First-principles data

| Crystal | Symmetry | Case | Functional | Remark | Result |
|---|---|---|---|---|---|
| Al-P bond breaking by acid hydrolysis (H3O⁺, aqueous) in the AlCl2(H2O)-PH2 cluster model of AlP | - | microsolvated by 3 additional H2O, c(etchant) = 1 mol/L, bond hydrolysis | LC-ωPBE-D3(BJ)/SMD//B3LYP-D4 | this method missed its lab check; includes the metal's uptake of water; the metal may hold too few waters | Gibbs free energy of the reactant complex relative to the separated reactants at 25 °C 18.0 kJ/mol; Gibbs energy at 25 °C of the hydrogen-transfer transition state TS1 with respect to the infinitely separated reactants 34.7 kJ/mol; ΔG(intermediate) vs. separated reactants (bond intact, no new ligand on the metal except H2O, 25 °C) -73.2 kJ/mol; Gibbs energy ΔG of the post-reactive complex relative to the reactants at infinite separation (25 °C) -89.5 kJ/mol |
| bare 2×2 adatom–rest-atom reconstructed (111) face of Si | - | C atom (bonded to H and 2 C, and to Si of the surface) of intact adsorbed pyridine, adsorbed at an areal density of 0.65/nm² | HSE06 ΔSCF on r²SCAN+rVV10 geometries | not checked against measurements; the real surface's full reconstruction is left out | core-level C 1s binding-energy shift (relative to C bonded to H and 2 C in gaseous pyridine, 1.39 and 1.39 Å from its heavy neighbours) -1.96 eV |
| diffusion of the interstitial C along the coincidence interface of Al-terminated θ-CuAl2(001) with O-terminated α-quartz SiO2(0001) | - | lattices matched 3:5 by surface cells, in-plane rotation 15°, SiO2 lattice strained to fit by 3.5% and -0.4% | RPBE | the same calculation in r2SCAN missed its lab check; an idealized interface; some host atoms leave their sites in the lowest form | segregation energy relative to the same defect in bulk CuAl2 (negative = favourable) -1.07 eV |
| P on O's site in free-standing monolayer BiOCl | - | - | r²SCAN+rVV10+SOC | such values missed their lab check | (2+/+) defect level above the top of the valence band 1.59 eV; (2+/+) defect level below the bottom of the conduction band 1.25 eV; position of the +2/+1 defect transition level relative to E_vac -6.14 eV; (-/2-) defect level above the top of the valence band 3.31 eV; (-/2-) defect level below the bottom of the conduction band -0.47 eV; position of the -1/-2 defect transition level relative to E_vac -4.42 eV |
| 4H-SiC | P63mc | Au on Si's site, 4H polytype, charge +1, spin 1, on the hexagonal site of Si, about Cs symmetry, nucleus: Si with 4 C at 1.86 to 1.88 Å, 1.86 Å from the atom with the most spin, mean of 2 alike | HSE06 hybrid DFT | the ground state is unsure; the isotropic part lacks core polarization | ²⁹Si A-tensor principal component of least magnitude 7.79 MHz; middle principal silicon-29 HFC value by magnitude 8.34 MHz; ²⁹Si HF tensor principal value A_ii (largest in magnitude) 8.45 MHz |
| Cd_W point defect in suspended monolayer 2H-WS2 | - | - | dielectric-dependent range-separated hybrid r²SCAN | such values missed their lab check | (+/0) defect level above the top of the valence band 0.60 eV; (+/0) defect level below the bottom of the conduction band 2.33 eV; position of the +1/0 defect transition level relative to E_vac -5.83 eV; (0/-) defect level above the top of the valence band 1.61 eV; (0/-) defect level below the bottom of the conduction band 1.32 eV; position of the 0/-1 defect transition level relative to E_vac -4.82 eV |
| amorphous Ga-Zn oxide (Ga:Zn = 1:1) | - | O atom (bonded to 2 Ga and 1 Zn; 3.47 Å from the defect) at interstitial H (charge -1; as H on metal; nearest metals Ga at 1.5 Å, Zn at 2.1 Å, Ga at 2.7 Å, Zn at 2.9 Å and Ga at 3.1 Å) | HSE06 on r²SCAN geometries | such values missed their lab check; a learned potential made the glass; usually not the lowest form at this charge | oxygen-17 quadrupolar coupling C_Q 6.16 MHz |
| reaction of SnCl2F2 with HF to form SnClF3 and HCl in the gas phase | - | - | ωB97X-D3(BJ) | - | Sn–Cl interatomic distance for the bond that reacts in the first reactant 2.26 Å; Mayer bond order of the reacting Sn-Cl bond in the first reactant 1.07; Sn Hirshfeld charge (first reactant) 0.75 e; R_H–F (reacting bond in reactant 2) 0.93 Å; second-reactant Mayer bond order for the H–F bond that undergoes reaction 0.97 |
| bare zinc-blende ZnS(110) | - | surface Zn atom (bonded to 3 S, and to Cl of the adsorbate; 0.3 Å below the adsorbate-free surface's top heavy atom) beside intact adsorbed HfCl4, adsorbed at an areal density of 0.82/nm² | PBEsol ΔSCF on r²SCAN+rVV10 geometries | its lab check passed, but had no case like this; its calibration, in a metal, may not carry over | Zn 2p3/2 BE (vs. E_vac of the adsorbate-free surface, one-point calibration to experiment) 1027.11 eV |
| reaction Cu(P(CH3)3)(acac)(g) + Al(CH3)3(g) → Cu(s) + Al(acac)(CH3)2(g) + P(CH3)3(g) + CH3(g) | - | acac: acetylacetonate | CCSD(T) with measured sublimation enthalpies | - | ΔH_rxn(298 K) -0.41 eV |
| V_O defect in amorphous In-La oxide, In/La = 5/1 | - | electron chemical potential at the CBM, ½O2 as the reservoir | HSE06 (relaxed in HSE06) | a learned potential made the glass; not checked against measurements; some of its traps are shallow in r2SCAN, and may ionise in a larger cell; at some sites another trap is over 1 eV lower | standard deviation of the defect formation energy across sites (q = 0) 0.79 eV |
| wurtzite ZnO | P6_3mc | Ag_Zn–Li_Zn, q = -1, S = 1/2, approximate Cs symmetry | DD-PBE0 on HSE06 geometries | - | total net spin on silver atoms 0.43 electrons; total net spin on lithium atoms 0.00 electrons; total net spin on oxygen atoms 0.55 electrons; total net spin on zinc atoms 0.01 electrons |
| TiN(111):O (full layer at next-N sites) with H on 1 in 3 O | - | band of the antisymmetric Mo-O stretch of O bonded to Mo (one mode per cell) at the reacting site after the step O-H* + MoO2Cl2 → O-MoO2Cl* + HCl, computational cell 0.9 nm² in area | r²SCAN+rVV10 | an idealized termination; the product may have lower forms | average length of the stretching bonds 1.703 Å; Cartesian harmonic force constant k coupling the two atoms along their bond 45.4 eV/Å² |
| Rh | Fm-3m | cleavage through a sheet of interstitial He in the (111) plane, 4.0 He per nm² or 1 per 4 primitive cells of the plane, neutral cell, cut between atomic planes 2.19 Å apart | PBEsol on rescaled r²SCAN geometries | not checked against measurements; may be of another magnetic state | rigid ΔW_sep per He atom (doped minus pure crystal) -3.36 eV; peak cohesive stress in unrelaxed cleavage, approximated by the stress at r2SCAN's peak-stress opening 20.2 GPa; peak traction change Δσ_max/σ_max,0 relative to the pure crystal (estimated at the r²SCAN peak opening) -46.7 % |
| RuAl/Hf0.5Zr0.5O2/RuAl capacitor (polar Pca2_1 (001) film, (110) electrodes, short-circuited) | - | 8 cation planes thick, ordered alloy, CsCl-type RuAl strained to fit the film, abrupt single-domain model, polarization counted from cubic fluorite, with 1/2 O removed and 1/2 F added for each outermost cation at its top interface, at the top electrode | RPBE on r²SCAN+rVV10 geometries | the same calculation in r2SCAN+rVV10 missed its lab check; includes any change in the interface's bonding | change in electron Schottky barrier height on polarization reversal (P away from minus toward the electrode) -0.70 eV |
| tetragonal (P42/nmc) Hf0.75Zr0.25O2 with Ba on 6.25% of the cation sites and compensating vacancies on 3.12% of the O sites | - | stress-free, one quasi-random Hf23Zr7Ba2O62 cell | r2SCAN meta-GGA | not checked against measurements; the tetragonal cell is distorted, and is tetragonal only on average | pseudocubic short-axis length 5.118 Å; intermediate pseudocubic lattice parameter 5.137 Å; largest pseudocubic lattice parameter 5.218 Å |
| F⁻-induced Al–N bond scission in the AlN model cluster Al(NH2)2(NH3)-NHAl(NH2)2(NH3) in water | - | 3 extra explicit H2O, [etchant] = 1 M, incoming ligand coordinates to the metal first | PBE0-D3(BJ)/SMD//B3LYP-D4 | this method missed its lab check; includes the metal's uptake of water; the metal may hold too few waters; forms with a further bridge, which can be much lower, were left out | Gibbs free energy of the reactant complex relative to the separated reactants at 25 °C -110.9 kJ/mol; G_rel of the 1st TS (forming Al–F bond, 25 °C, zero at separated reactants) -48.6 kJ/mol; relative Gibbs energy of intermediate 1 (bond intact, new group other than H2O on the metal center, 25 °C, separated reactants = 0) -107.8 kJ/mol; ΔG of TS2 vs. separated reactants (H transfer, 25 °C) -72.9 kJ/mol; relative free energy of the bond-intact second intermediate bearing a new non-aqua ligand on the metal (25 °C, sum of isolated reactants set to zero) -93.2 kJ/mol; TS3 free energy vs. free reactants (Al-N bond rupture, 25 °C) -68.7 kJ/mol |
| ZB InP | - | In_P defect, total spin moment of 2 μB in the 0 charge state and 1 μB in the -1 charge state | HISS | such values missed their lab check | ΔE_rel at q = 0, initial geometry q = -1 0.26 eV; Huang–Rhys factor S for relaxation in charge state 0 from the geometry of charge state -1 18; effective phonon energy ħΩ in charge state 0, along the 0/-1 configuration coordinate 14 meV; ΔE_rel at q = -1, initial geometry q = 0 0.29 eV; Huang–Rhys factor S for relaxation in charge state -1 from the geometry of charge state 0 17; effective phonon energy ħΩ in charge state -1, along the 0/-1 configuration coordinate 16 meV |
| Ni(111) whose terrace holds 1.2 Cl atoms per nm² | - | etch step *NiCl + *Cl → NiCl2(g) (the Ni is an adatom, and takes Cl from the terrace), periodic surface cell, 0.83 nm² in area | RPBE//r²SCAN+rVV10 | not checked against measurements; the open-shell product is less sure | reaction energy including product desorption 1.64 eV; energy of the desorbed gaseous product relative to its adsorbed state 1.85 eV |
| AlP (F-43m) with Sn on 3.12% of the Al sites (7.6×10²⁰ cm⁻³) | - | periodic array of neutral dopants, at the undoped r2SCAN lattice, no spin-orbit coupling | TASK on r²SCAN geometries | not checked against measurements | no. of mobile electrons per dopant atom 1 |
| WSe2 | - | Se PKA, 2H, PKA with 3 W neighbours, 150 atoms, T = 0 K, r2SCAN+rVV10 lattice, ≈3° from the reverse of one bond vector, 98° from the closest bond vector, θ_c = 133°, passing 2.3 Å from the Se atom 3.0 Å ahead, one run with E_PKA = 10.9 eV | r²SCAN molecular dynamics | - | ΔE_pot at 7.4 fs (relative to the pristine crystal) 0.69 eV; ΔE_pot at 9.65 fs (relative to the pristine crystal) 1.06 eV; ΔE_pot at 14.29 fs (relative to the pristine crystal) 1.93 eV; ΔE_pot at 19.17 fs (relative to the pristine crystal) 2.89 eV; ΔE_pot at 27.08 fs (relative to the pristine crystal) 4.36 eV; ΔE_pot at 42.52 fs (relative to the pristine crystal) 6.43 eV |
| Ge(001)-(2×1), bare except at the reaction site | - | reaction PCl2* → PCl* + Cl* (decomposition of an adsorbed fragment; the group's Cl moves to a surface Ge atom that is two bonds from its site, and its P atom bonds to a surface Ge atom that is bonded to its site) at neighbouring atoms of two dimers in one row (Ge-PCl2 and Ge-Cl), slab model with a 2.56 nm² lateral cell | HSE06-D3(BJ)//r²SCAN+rVV10 | not checked against measurements | energy change of the reaction -0.43 eV |
| AlAs (F-43m) at 6.25% Cd occupancy of the Al site (1.4×10²¹ Cd atoms per cm³) | - | without spin-orbit coupling, periodic arrangement of neutral dopant atoms, undoped bulk r2SCAN cell dimensions | HSE06 on r²SCAN geometries | this method missed its lab check | calculated bandgap shift upon doping, measured between the host-like band edges -0.115 eV |
| amorphous ternary oxide containing indium and zinc in a mole ratio of 5 to 1 | - | O atom (bonded to 3 In; 2.68 Å from the defect) at interstitial H (charge -1; as a hydroxyl; nearest metals In at 2.5 Å, In at 2.6 Å, In at 2.6 Å, In at 2.8 Å and In at 2.9 Å) | r2SCAN meta-GGA | not checked against measurements; a learned potential made the glass; it may ionize in a larger cell; metals trap two of the electrons, and in HSE06 such forms are almost never as stable as charge +1; without the cell's charged background, about 0.2 eV higher per unit of positive charge; with the core hole its sign may differ | initial-state O 1s core-level shift (CLS) from the mean O binding energy in the defect-free film -0.42 eV; ΔE_B(O 1s, initial state) with respect to the same site in the defect-free cell 0.09 eV |
| Cl2 on an otherwise clean Pd(111) surface | - | coverage 0.95 per nm², reacted: split into 2 × Cl (on Pd), 1 Cl-Cl bond opened | rev-vdW-DF2 | the same calculation in r2SCAN+rVV10 missed its lab check | adsorption energy with surface reaction, referenced to the gas-phase molecule (exothermic negative) -3.65 eV |
| amorphous ternary oxide containing gallium and zinc in a mole ratio of 2 to 1 | - | H atom (neighbours Ga at 1.60 Å (which has 3 O); nearest O at 2.69 and 2.76 Å) at an O vacancy holding one H (charge 0; as H on metal; the missing O was bonded to 2 Ga and 1 Zn; nearest metals Ga at 1.8 Å, Ga at 2.0 Å, Zn at 2.4 Å, Ga at 3.6 Å and Ga at 3.6 Å) | HSE06 on r²SCAN geometries | a learned potential made the glass; it may ionize in a larger cell; this form is never the stable one in HSE06 | integrated s spin density within the atom's PAW sphere 0.004 electrons |
| amorphous In-Ga oxide (In:Ga = 3:1) | - | O atom (bonded to 4 In; to 3 In and 1 Ga without the defect; 3.02 Å from the defect) at an O vacancy (charge 0; the missing O was bonded to 3 In and 1 Ga; nearest metals In at 1.5 Å, In at 2.4 Å, Ga at 2.5 Å, In at 2.6 Å and In at 2.8 Å) | r2SCAN meta-GGA | not checked against measurements; a learned potential made the glass; it may ionize in a larger cell; includes a lasting rearrangement of the glass; with the core hole its sign may differ | initial-state O 1s core-level shift (CLS) from the mean O binding energy in the defect-free film -0.14 eV; ΔE_B(O 1s, initial state) with respect to the same site in the defect-free cell -0.55 eV |
| HfC | Fm-3m | interstitial Re (Re_i) diffusion | optB86b-vdW on r²SCAN geometries | not checked against measurements | migration barrier in all three dimensions 0.54 eV; transition-state solution energy of Re, highest saddle, vs. elemental bulk Re 10.55 eV |
| the aqueous cleavage of the Si-Ge bond of SiF3-Ge(GeH3)3 (a cluster model of SiGe) by HF | - | 3 further explicit waters, etchant at 1 mol/L, associative path | LC-ωPBE-D3(BJ)/SMD//B3LYP-D4 | this method missed its lab check; B3LYP-D4 and ωB97M-V disagree, so the saddle may be misplaced; a lower path may exist; ωB97M-V's barriers for Ge and SiGe are far above those from measured etch rates | activation free energy at 25 °C (largest rise from the reactants or any earlier minimum) 96.7 kJ/mol; log10 of the per-bond transition state theory rate in s⁻¹ at 25 °C in 1 M etchant -4.2 |
| Si on Al's site near the interface of amorphous Al2O3 on amorphous SiO2 | - | 0.1 Å into the amorphous Al2O3 from interface 2, at a site bonded to 4 O | HSE06 hybrid DFT | one site in one model; a metastable level; includes a wider rearrangement of the stack; not converged with the cell's size; this method missed its lab check; includes rebonding | vertical transition level relative to the a-Al2O3 valence band maximum, q = 0 → -1 5.91 eV; energy gained by relaxing the defect in charge state -1 from the geometry of charge state 0 2.61 eV; vertical transition level relative to the a-Al2O3 valence band maximum, q = -1 → 0 0.76 eV; energy gained by relaxing the defect in charge state 0 from the geometry of charge state -1 2.55 eV; offset ΔQ of the potential energy minima in the configuration coordinate diagram, 0/-1 16.2 amu^½ Å |
| Pd2Si | P-62m | interstitial Co (Co_i) diffusion | r2SCAN meta-GGA | not checked against measurements; the whole cell distorts, so it may depend on the cell's size | migration barrier in all three dimensions 1.84 eV; transition-state solution energy of Co, highest saddle, vs. elemental bulk Co 2.65 eV |
| hydroxylated (001) surface of monoclinic HfO2 with 7.6 bridging OH groups per nm² | - | band of the bend of OH bonded to two Hf (the highest in wavenumber of 5 such; 3 modes per cell) at the reacting site before the step O-H* + HfCl4 → O-HfCl3* + HCl, computational cell 1.1 nm² in area | DFT (PBEsol) | not checked against measurements; rough, from few k-points | infrared band strength per cell, summed over the two in-plane axes 520 km/mol |